nickel nitride (Ni3N) (P6_322, no. 182), -1.2% equibiaxial strain in (10-10) by PET-OMAD-S (machine-learned potential) → energy relative to the unstrained structure 2.642 meV/atom, avg. in-plane stress (+ = tension) -3.740 GPa
Li2AgPS4 (I-42m, no. 121), under +6.75% shear between [100] and [001] by optB86b-vdW → energy relative to the unstrained structure 4.678 meV/atom, shear stress τ 1.135 GPa
wolframite TaInO4, +0.5% equibiaxial strain in (001) by vdW-DF3-opt1 → energy relative to the unstrained structure 0.397 meV/atom, avg. in-plane stress (+ = tension) 1.418 GPa
barium nickel fluoride (BaNiF6) (R-3m, no. 166), +2% uniaxial strain parallel to [1-100] by WC → energy relative to the unstrained structure 0.538 meV/atom, uniaxial stress (tension positive) 0.967 GPa
Al4InP4As (R3m, no. 160), +1% uniaxial strain parallel to [1-100] by PBEsol → energy relative to the unstrained structure 0.750 meV/atom, uniaxial stress (tension positive) 1.104 GPa
γ-Ni2SiO4, +3% equibiaxial strain in (111) by PET-OMat-S (machine-learned potential) → energy relative to the unstrained structure 18.65 meV/atom, avg. in-plane stress (+ = tension) 10.06 GPa
Zn2BeSTe2 (P6_3mc, no. 186), -3% equibiaxial strain in (11-20) by PET-OMAD-S (machine-learned potential) → energy relative to the unstrained structure 15.01 meV/atom, avg. in-plane stress (+ = tension) -3.421 GPa
tantalum iridium silicide (TaIrSi) (F-43m, no. 216), -1.5% equibiaxial strain in (001) by PBEsol → energy relative to the unstrained structure 7.010 meV/atom, avg. in-plane stress (+ = tension) -4.337 GPa